Simulation summary

Task: estimate the HSE06 result for the (10-11) surface of NaDySe2 (R-3m) (ending in half a plane of Na over Se, from the bulk band edges) (remark: 4f levels left out).
Answer: E_vac − E_VBM 5.46 eV

Q: What does r2SCAN give for the (112̄) surface of Ca₅Si₂N₆ (No. 12) (Ca-terminated, with Ca₂N₂ beneath, from the bulk band edges)?
A: The E_vac − E_VBM is 2.82 eV.

Q: What does HSE06 give for the (110) surface of Cu₂CdSiTe₂S₂ (No. 5) (terminated by a half layer of Te, with Cd beneath, from the bulk band edges)?
A: The E_vac − E_VBM is 5.46 eV.

Q: What does HSE06 give for the (001) surface of Ba2SrO3 (Immm) (ending in half a plane of SrO over O, from the bulk band edges)?
A: The E_vac − E_VBM is 4.10 eV.

Q: What does r2SCAN+rVV10 give for the (110) surface of Ba₃P₂ (barium phosphide) (No. 206) (P-terminated, with 2 Ba beneath, from the bulk band edges)?
A: The E_vac − E_VBM is 3.08 eV.

Task: estimate the r2SCAN result for the (001) surface of Cu₂GaAlSe₂S₂ (No. 5) (CuAlS₂-terminated, with CuGaSe₂ beneath, from the bulk band edges).
Answer: E_vac − E_VBM 5.38 eV

Q: What does HSE06 give for the (001) surface of krauskopfite (BaSi₂O₄(OH)₂·2H₂O) (terminated by H (out of O₃H), with O (out of SiOH), H, SiH (out of SiOH), H, 3 O (out of O₃H) and BaO beneath, from the bulk band edges)?
A: The E_vac − E_VBM is 8.04 eV.

Q: What does r2SCAN give for the (101̄1) surface of CaIr₂P₂ (No. 154) (Ir-terminated, with P beneath, from the bulk band edges)?
A: The E_vac − E_VBM is 4.60 eV.

Q: What does HSE06 give for the (100) surface of Sr₂HfGeO₆ (No. 123) (HfGeO₄-terminated, with Sr₂O₂ beneath, from the bulk band edges)?
A: The E_vac − E_VBM is 7.06 eV.

Task: estimate the r2SCAN result for the (001) surface of KY₂CuS₄ (No. 63) (terminated by a half layer of KCuS, with S beneath, from the bulk band edges).
Answer: E_vac − E_VBM 4.63 eV

Q: What does HSE06 give for the (041) surface of ZnInF3 (Cmcm) (ending in In over F, F and Zn, from the bulk band edges)?
A: The E_vac − E_VBM is 4.69 eV.

Task: estimate the r2SCAN result for the (0001) surface of SrCu₂GeS₄ (No. 154) (terminated by a half layer of Sr, with S beneath, from the bulk band edges).
Answer: E_vac − E_VBM 3.74 eV

Task: estimate the HSE06 result for the (110) surface of AgCd₂GaTe₄ (No. 121) (Te-terminated, with 2 Cd beneath, from the bulk band edges).
Answer: E_vac − E_VBM 5.62 eV

Q: What does HSE06 give for the (011̄1) surface of ordered Ge₀.₅Si₀.₅O₂ (No. 152) (terminated by a half layer of GeO₂, with GeO₂ and Si beneath, from the bulk band edges)?
A: The E_vac − E_VBM is 9.52 eV.

Q: What does r2SCAN give for the (100) surface of α'-strontium orthosilicate (No. 62) (terminated by a half layer of Sr₂O₂, with Sr, O, 2 O, Si, Si, 2 O, O, Sr and Sr₂O₂ beneath, from the bulk band edges)?
A: The E_vac − E_VBM is 4.42 eV.

Task: estimate the r2SCAN result for the (110) surface of In2Ti2O7 (C2/m) (ending in O over O and In, from the bulk band edges).
Answer: E_vac − E_VBM 7.77 eV